DFT results

As₃AlN₃P in P3m1, No. 156 by SOGGA → atomic volume 16.5 Å³/atom